Computed values

[r²SCAN+rVV10] Ba2Ge2Te5 (100) surface (space group Pna21), Te termination above Ge and Te, from the bulk band edges: electron affinity = 4.1 eV
[r2SCAN] ZnScInS4 (001) surface (space group Imma), half a plane of Zn termination above In2S4, from the bulk band edges: electron affinity = 4.9 eV